PtIn3 [Cmcm] / r2SCAN / average Bader volume of Pt 24.2 Å^3 / average Bader volume of In 20.7 Å^3
CaSn2Sb2 [R-3m] / r²SCAN+rVV10 / average Bader volume of Ca 15.5 Å^3 / average Bader volume of Sn 27.5 Å^3 / average Bader volume of Sb 40.8 Å^3